Computed values

| Crystal | Space group | System | Theory | Remark | Vertical optical ionization energy, hole to the valence band, initial charge state 0 [eV] |
|---|---|---|---|---|---|
| HfZrO4 | Pc | La on Hf's site, net spin 1 μB at charge 0 and 0 μB at charge -1 | HSE06 | the same atoms are lower as another defect; the host also self-traps holes; such energies were too low in their lab check | 2.19 |